Simulation summary

compound & case & theory & remark & base-10 logarithm of the forward reaction rate constant (s⁻¹) from the adsorbed complex at 100 °C & base-10 logarithm of the forward reaction rate constant (s⁻¹) from the adsorbed complex at 200 °C & base-10 logarithm of the forward reaction rate constant (s⁻¹) from the adsorbed complex at 300 °C & base-10 logarithm of the forward reaction rate constant (s⁻¹) from the adsorbed complex at 400 °C \\
\hline
OH-terminated α-cristobalite SiO2(101) with 4.9 OH nm⁻² as single silanols & reaction La-O-H* + TiCl4 → La-O-TiCl3* + HCl (next cycle's ligand exchange; following O-H* + LaCp3 → O-La(C5H5)2* + CpH and then O-La(C5H5)2* + H2O → O-La(C5H5)(OH)* + CpH and then O-La(C5H5)(OH)* + H2O → O-La(OH)2* + CpH; the grafted La is bonded to two O and two OH of the surface), simulation cell of area 1.63 nm² & transition-state theory on RPBE//r²SCAN+rVV10 & r2SCAN+rVV10 missed its lab check on barriers; a lower path may exist; the starting surface has a lower form & 7.5 & 8.7 & 9.5 & 10.0 \\